[DFT-r2SCAN] Na3Ca2TaO6 in Fddd, (103) surface: ionization potential = 4.43 eV
[DFT-r2SCAN] BaLa2O4 in Cmcm, (130) surface: ionization potential = 3.68 eV